First-principles data

compound  symmetry  system  method  remark  result
Si(100)-(2×1), with one H on each dimer atom  -  etch step (*Si)SiI3 + I2(g) → *SiI + SiI4(g) (I2 breaking the last Si-Si back bond; once the site has reacted with 2 HI), 1.18 nm² cell  r2SCAN+rVV10  its k-points omit Γ, so the gap may be too wide; may include the relief of strain in an etched pit  calculated thin-slab band gap including surface states after the reaction step and removal of any gaseous product 1.84 eV
β-Si3N4(0001) with 6.0 F and 6.0 NH per nm²  -  etch step (*N)2(*NH)SiF + HF(g) + HF(g) → (*N)(*NH)SiF2 + *NH + HF(g) (HF breaking the Si-N back bond (to *N), with a second HF as the proton's relay), 1.50 nm² cell  r2SCAN+rVV10  one edge is a state of the slab's back; the product has a lower form  calculated thin-slab band gap including surface states after the reaction step and removal of any gaseous product 4.62 eV
reaction Ti(CH3)Cl3* → TiCl3* + CH3* on Al-terminated Al3Ti(110) whose surface already holds 5.7 C2H5 per nm²  -  1.4 nm² cell  harmonic transition-state theory on optB88-vdW//rev-vdW-DF2  the same calculation in rev-vdW-DF2 missed its lab check on clean surfaces' barriers; the program warned about an electronic state; the layer rearranges into a higher form than its reference, and a lower one may exist; a lower path may have been missed; only an estimate, as no saddle converged; may be too fast, as any rise to the separated fragments isn't counted  log10 of the reactive sticking coefficient at 300 °C, neglecting site blocking by the layer -17.3
HF-modified a-InGaZnO4 (3.4 HF per nm² added to the bare surface)  -  recoil ejection of InF from the surface, kick along the outward normal to the group InF as a whole, which has 4 In-O bonds to the surface and whose In lies 1.92 Å below the highest atom, 1.16 nm² cell at 0 K, one trajectory after a recoil of 13.99 eV, the departing fragment being the kicked atoms with any ligands that hung on them, less any that have broken away  r2SCAN molecular dynamics  a learned potential made the glass  force pulling the departing fragment back at t = 11.8 fs 4.36 eV/Å; force pulling the departing fragment back at t = 23.8 fs 3.81 eV/Å; force pulling the departing fragment back at t = 37.3 fs 3.81 eV/Å; force pulling the departing fragment back at t = 53.8 fs 4.33 eV/Å; force pulling the departing fragment back at t = 70.3 fs 3.53 eV/Å; force pulling the departing fragment back at t = 92.8 fs 2.66 eV/Å
Re (rhenium)  #194  freestanding (0001) thin film (t = 0.89 nm), 4 atomic layers, 300 K, current along [1-100]  PBEsol + non-self-consistent spin-orbit coupling on rescaled r2SCAN geometries  not checked against measurements  ballistic electrical conductance per unit width with a rigid -0.2 eV shift of the Fermi level 14.3 G₀/nm; ballistic electrical conductance per unit width with a rigid -0.1 eV shift of the Fermi level 13.3 G₀/nm; ballistic electrical conductance per unit width with a rigid +0.1 eV shift of the Fermi level 12.2 G₀/nm; ballistic electrical conductance per unit width with a rigid +0.2 eV shift of the Fermi level 12.0 G₀/nm
amorphous InGaO_x (In/Ga = 1/5)  -  O atom (neighbours Ga at 1.84 Å (which has 4 O), Ga at 1.88 Å (5 O), Ga at 2.07 Å (5 O)), defect-free, quenched sample 1, 1 eV broadening, energy scale calibrated to ZnO's measured peak  LAK with a full core hole on r2SCAN geometries  such values missed their lab check; a learned potential made the glass  E_peak (O K-edge XAS, peak 5 of 5) 544.8 eV
hydroxylated α-cristobalite SiO2(101) (single silanols, 4.9 OH/nm²)  -  reaction O-AlH2(NMe3)* + NH3 → O-AlH(NH2)(NMe3)* + H2 (co-reactant's ligand exchange; following O-H* + AlH3(NMe3) → O-AlH2(NMe3)* + H2; the grafted Al is bonded to one O of the surface), 1.63 nm² cell  r2SCAN+rVV10  -  slab HOMO energy vs. vacuum before reaction -6.73 eV; E_LUMO of the slab vs. vacuum (before the step) -0.96 eV; change in outward dipole moment per cell from the initial surface to the transition state 0.25 e Å
non-crystalline In–Ga–Zn oxide with [In]:[Ga]:[Zn] = 3:1:1  -  O atom (bonded to 3 In and 1 Zn; 3.72 Å from the defect) at interstitial H (charge +1; as a hydroxyl; nearest metals In at 2.4 Å, Zn at 2.6 Å, In at 2.6 Å, In at 2.9 Å and Ga at 3.0 Å)  DFT-r2SCAN  such values missed their lab check; a learned potential made the glass  oxygen-17 quadrupolar coupling C_Q -1.80 MHz; EFG asymmetry parameter η 0.83
GaN (gallium nitride)  -  Mg_Ga–Zn_Ga pair, charge -1, spin 1/2, about C1 symmetry, nucleus: Mg with 4 N at 2.01 to 2.10 Å, part of the defect, 2.1 Å from the atom with the most spin  DFT-HSE06  the isotropic part lacks core polarization  principal value of A(²⁵Mg) with the lowest magnitude 0.25 MHz; intermediate-magnitude principal value of the ²⁵Mg hyperfine tensor 4.28 MHz; principal value of A(²⁵Mg) with the greatest magnitude 4.37 MHz
amorphous In-Ga-Zn oxide (In:Ga:Zn = 5:1:6)  -  Zn atom (bonded to 4 O; 3.60 Å from the defect) at interstitial H (charge +1; as a hydroxyl; nearest metals In at 2.4 Å, Zn at 2.5 Å, In at 2.6 Å, In at 2.7 Å and In at 3.0 Å)  DFT-r2SCAN  not checked against measurements; a learned potential made the glass; without the cell's charged background, about 0.2 eV higher per unit of positive charge; with the core hole its sign may differ  Zn 1s XPS binding energy shift (initial-state approximation) referenced to the mean of all Zn sites in the defect-free film 0.15 eV; ΔEB(Zn 1s, initial state) with respect to the same site in the defect-free cell 0.01 eV
a shorted capacitor of polar (Pca21) HfO2 (001) between Mo(110) electrodes  -  8 cation planes thick, bcc Mo strained to fit the film, abrupt single-domain model, polarization counted from cubic fluorite, with 1/2 H added for each outermost cation at its top interface, polarized toward the top interface  LDA on r2SCAN+rVV10 geometries  not checked against measurements  out-of-plane internal field E_int in the film (positive if parallel to the polarization) 1.8 MV/cm
Al7GaN8  #8  Li_i, an ordered alloy  DFT-r2SCAN  -  Bader charge on Li for defect charge state q = +1 0.84 e
fluorinated In2O3(111) surface of the bixbyite phase at a F coverage of 3.4 nm⁻²  -  reaction In(OH)* + F* + H2O(g) → In(OH)2* + HF(g) at a top In atom (originally bonded to 3 O and 3 F), 1.78 nm² cell  rev-vdW-DF2//r2SCAN+rVV10  not checked against measurements  ligand-uptake reaction energy 0.17 eV
amorphous GaZnO_x (Ga/Zn = 5/1)  -  Ga atom (neighbours O at 1.89, 1.91, 1.93 and 2.09 Å; H at 1.62 Å; nearest metal Ga at 3.08 Å; 1.62 Å from the defect) at interstitial H (charge -1; as H on metal; nearest metals Ga at 1.6 Å, Ga at 2.3 Å, Ga at 2.8 Å, Ga at 2.9 Å and Zn at 3.0 Å)  DFT-r2SCAN  not checked against measurements; a learned potential made the glass; usually not the lowest form at this charge; without the cell's charged background, about 0.2 eV higher per unit of positive charge; with the core hole its sign may differ  Ga 1s XPS binding energy shift (initial-state approximation) referenced to the mean of all Ga sites in the defect-free film -0.27 eV; ΔEB(Ga 1s, initial state) with respect to the same site in the defect-free cell -0.66 eV
Ti on the Al sublattice at the Σ7 (321)[-111] symmetric tilt GB of CsCl-ordered RuAl  -  one solute atom per 1.00 nm²  RPBE  not checked against measurements  Δ(2γ_int) per solute atom in the Rice-Wang model, solute at its most stable site on either fracture surface (negative = embrittling) -0.08 eV
hydroxyl-terminated monoclinic HfO2(-111) with 2.3 terminal and 2.3 bridged OH per nm²  -  band of the O-H stretch of OH bonded to Hf (one mode per cell) at the reacting site before the step O-H* + MoF6 → O-MoF5* + HF, 1.3 nm² cell  rev-vdW-DF2  such values missed their lab check in r2SCAN+rVV10; other bonds also changed, which the equation doesn't show  band position (harmonic approximation) 3683 1/cm